Simulation summary

Within PBEsol, a two-dimensional (2D) nanosheet of FeS is found to have a vacuum work function of 4.87 eV.

A two-dimensional (2D) nanosheet of NbSe2 was studied in PBE, where its vacuum work function equals 5.54 eV.

Within vdW-DF-cx, a sheet of VSnS4 (on the lattice of VSnSe4) is found to have a vacuum work function of 6.03 eV.

A two-dimensional (2D) nanosheet of HfTe2 was studied in LDA, where its vacuum work function equals 4.94 eV.